{"formula": "vacant O site in amorphous In–Ga–Zn oxide (In:Ga:Zn = 3:1:2)", "case": "168-atom model no. 7", "xc": "HISS", "remark": "a learned potential made the glass; not checked against measurements", "transition level below conduction band (+2/0, between each charge's most stable site) [eV]": -0.47}
{"formula": "otherwise H-covered Si(001)-2×1", "case": "band of the antisymmetric B-Cl stretch of Cl bonded to B (one mode per cell) at the reacting site after the step BCl3(g) → BCl2* + Cl* (at the two atoms of one dimer (bare Si and bare Si)), 2.4 nm² cell", "xc": "GGA-PBEsol", "remark": "the product may have lower forms", "mean length of the stretching bonds [Å]": 1.745}
{"formula": "gas-phase dissociation RuCp(allyl)(CO)⁺ → RuCp(CO) + allyl⁺", "xc": "ωB97M-V//ωB97X-D3(BJ)", "remark": "not checked against measurements", "dissociation energy at 0 K [eV]": 4.42}
{"formula": "MIM structure with a monoclinic HfO2(010) dielectric, TiN(001) electrodes and 3.7 × 10¹⁴ cm⁻² of excess O", "case": "O atom (bonded to 1 Ti at 1.95 Å and 2 Hf at 2.12 to 2.21 Å; 3.1 Å from the defect's centre; 2.1 Å into the monoclinic HfO2(010) from the electrode's outer plane) at C on N's site (in the electrode's outer plane) in a stack", "xc": "LAK ΔSCF on r²SCAN geometries", "remark": "atoms' shifts narrowly missed their lab check; one small model of the interface; the shift's zero is unsure by a few tenths of an eV", "core-level O 1s binding-energy shift (relative to the mean line 3 to 5.5 Å from the metal in the monoclinic HfO2(010) without the defect) [eV]": -0.56}
{"formula": "bare Mo(110)", "case": "HfCl4 adsorbed on a full inhibitor layer of 3-hexyne (bound by hexyne → C6H9* + ½ H2; 3.3 per nm²), less one molecule per cell,, 1.54 nm² cell", "xc": "optB88-vdW//r²SCAN+rVV10", "remark": "not checked against measurements; it binds more strongly between the inhibitors", "molecular adsorption energy (negative if bound) [eV]": -0.65}
{"formula": "InGaZnO4 in the amorphous state", "case": "Zn atom (bonded to 4 O; 3.80 Å from the defect) at interstitial H (charge +1; as a hydroxyl; nearest metals Zn at 2.2 Å, Ga at 2.3 Å, In at 2.4 Å, In at 2.6 Å and Zn at 2.7 Å)", "xc": "HSE06 on r²SCAN geometries", "remark": "such values missed their lab check; a learned potential made the glass", "quadrupole coupling C_Q of ⁶⁷Zn [MHz]": -21.1}
{"formula": "amorphous In-Ga-Zn-O (In:Ga:Zn = 3:1:1)", "case": "Ga atom (neighbours O at 1.88, 1.92, 1.96 and 1.97 Å; H at 1.86 Å; nearest metal In at 3.01 Å; 1.86 Å from the defect) at an O vacancy holding one H (charge +1; as H on metal; the missing O was bonded to 3 In and 1 Ga; nearest metals Ga at 2.0 Å, In at 2.3 Å, In at 2.4 Å, In at 2.5 Å and In at 2.9 Å)", "xc": "r²SCAN ΔSCF", "remark": "not checked against measurements; a learned potential made the glass; without the cell's charged background, about 0.2 eV higher per unit of positive charge", "core-level Ga 2p binding-energy shift (relative to its element's mean in the defect-free film) [eV]": 0.29}
{"formula": "gas-phase ion-pair formation e⁻ + YMeCl2 → YMeCl⁺ + Cl⁻ + e⁻", "xc": "B2GP-PLYP-D3(BJ)//ωB97X-D3(BJ)", "remark": "not checked against measurements", "thermochemical threshold energy at 0 K [eV]": 7.96}
{"formula": "anion dissociation (InBr2I⁻ → InBrI + Br⁻, gas phase)", "xc": "ωB97M-V//ωB97X-D3(BJ)", "remark": "not checked against measurements", "dissociation energy at 0 K [eV]": 2.29}
{"formula": "aqueous cleavage of the Si-Si bond of SiH2-SiH2 in the ring SiH2(SiH2)4 (a cluster model of amorphous silicon) by F⁻", "case": "microsolvated by 3 extra waters, 1 mol/L etchant, associative route", "xc": "LC-ωPBE-D3(BJ)/SMD//B3LYP-D4", "remark": "this method missed its lab check", "Gibbs energy of the reactant complex relative to the separated reactants (25 °C) [kJ/mol]": 20.6, "Gibbs energy of the first transition state relative to the separated reactants (Si-F forms, 25 °C) [kJ/mol]": 65.5, "Gibbs energy of the first intermediate relative to the separated reactants (adduct, 25 °C) [kJ/mol]": 58.2, "Gibbs energy of the second intermediate relative to the separated reactants (with the bond broken and a new group on the center, 25 °C) [kJ/mol]": 96.4, "Gibbs energy of the third intermediate relative to the separated reactants (with the bond broken and a new group on the center, 25 °C) [kJ/mol]": 92.7, "Gibbs energy of the fourth transition state relative to the separated reactants (H transfer, 25 °C) [kJ/mol]": 99.0}
{"formula": "OH-terminated amorphous HfO2 (6.7 OH nm⁻²)", "case": "reaction O-H* + Hf(MeCp)2Me2 → O-Hf(MeCp)2Me* + CH4 (Hf(MeCp)2Me2 = dimethylbis(methylcyclopentadienyl)hafnium) at a full inhibitor layer of bis(dimethylamino)dimethylsilane (bound by SiMe2(NMe2)2 + H* → SiC4H12N* + C2H7N; 1.7 per nm²), at a gas pressure of 10 Pa, in a 1.19 nm² simulation cell", "xc": "transition-state theory on r²SCAN+rVV10", "remark": "not checked against measurements; one patch of a glass that a learned potential made; with estimated vibrations", "log10 of the reverse rate constant in s⁻¹ (250 °C)": -14.9, "Arrhenius activation energy of desorption of the gaseous product (250 °C) [eV]": 0.19, "log10 of the prefactor of desorption of the gaseous product in s⁻¹ (250 °C)": 12.9, "log10 of the rate constant of desorption of the gaseous product in s⁻¹ (250 °C)": 11.1, "log10 of the reaction probability per collision (250 °C)": -17.3}
{"formula": "single Y adatom on a free-standing pristine 1T-SnS2 monolayer", "case": "initial adsorption site, periodic layer of 48 atoms per supercell", "xc": "r²SCAN+rVV10", "remark": "the spin state depends on the k-mesh", "highest filled level relative to the vacuum (on the atom's side) [eV]": -4.56, "lowest empty level relative to the vacuum (on the atom's side) [eV]": -4.47}